Calculated properties

RPBE run on vacancy formed by removing one surface Si atom from Si-terminated C11b MoSi2(101), bulk-truncated surface, most stable termination (remark: not checked against measurements; this ideal face wouldn't be stable in equilibrium; may not be converged with the cell's size) finished: effective formation energy (stoichiometric bulk reference, 300 °C) = 1.52 eV
RPBE run on tungsten disilicide (I4/mmm, No. 139), tungsten interstitial (remark: not checked against measurements; its lowest form is W on Si's site plus Si interstitial; may not be converged with the cell's size) finished: E_f,eff (300 °C, stoichiometric composition) = 9.00 eV, pair binding energy for W on Si's site and Si interstitial (energy cost of separating the pair) = 1.38 eV